r2SCAN meta-GGA predicts that KVF3 [Pm-3m, #221] (with the lattice vectors of KMgF3) has a net moment of 0.60 μB/atom.